[HISS] monoclinic gallium oxide, missing Ga atom (v_Ga), at the Ga site with 4 O neighbors (average distance 1.84 Å), spin moment 2 μB in the -1 charge state and 1 μB in the -2 charge state, with the -2 charge state in a metastable structure (remark: one charge is never the lowest (negative U); such values missed their lab check): FWHM at 0 K of the luminescence from electron capture by a centre of charge -1 = 0.59 eV
[scalar-relativistic r2SCAN] isolated system of one neutral oxygen atom and one neutral cadmium atom, lowest electronic state found, unrestricted calculation: net unpaired electron count at an internuclear distance of 1.8 Å = 0.00, net unpaired electron count at an internuclear distance of 2 Å = 2